Q: What does DFT (LDA) give for SbGaP2 [Pmmn, orthorhombic] (remark: doubtful)?
A: The density of states N(E) averaged over approximately EF ± 0.2 eV is 0.340 states/eV per atom.

Task: estimate the DFT-PBEsol result for ordered CuCl0.5Br0.5 [Amm2, orthorhombic] (remark: doubtful).
Answer: density of states N(E) averaged over approximately EF ± 0.2 eV 0.022 states/eV per atom

Q: What does DFT-PBE give for Lu6AuIn [Pm-3, cubic]?
A: The density of states N(E) averaged over approximately EF ± 0.2 eV is 1.121 states/eV per atom.

Task: estimate the r²SCAN+D3(BJ) result for LaAlGe [I41md, tetragonal].
Answer: density of states N(E) averaged over approximately EF ± 0.2 eV 0.188 states/eV per atom

Q: What does DFT-PBE give for NbMoN2 [P-3m1] (-2% biaxial strain in the (0001) plane)?
A: The density of states N(E) averaged over approximately EF ± 0.2 eV is 0.388 states/eV per atom and the mean Fermi speed is 6.135 10⁵ m/s.

Task: estimate the optB88-vdW result for SrGa2 [P6/mmm, hexagonal] (-4.5% uniaxial strain along [1-100], other dimensions held).
Answer: density of states N(E) averaged over approximately EF ± 0.2 eV 0.427 states/eV per atom, mean Fermi speed 5.740 10⁵ m/s and stress along the uniaxial loading direction (positive for tension) -5.734 GPa

Q: What does TPSS give for TaVS5 [I4mm, tetragonal] (at 3 GPa)?
A: The density of states N(E) averaged over approximately EF ± 0.2 eV is 0.543 states/eV per atom.

Task: estimate the WC result for Ni3ZnB [Pm-3m].
Answer: density of states N(E) averaged over approximately EF ± 0.2 eV 0.714 states/eV per atom